Simulation summary

compound; symmetry; functional; average hole effective mass (G0W0) [m₀]
MgTe; F-43m; G₀W₀@r2SCAN, with spin-orbit coupling where it matters, averaged at 300 K, over all directions; 0.964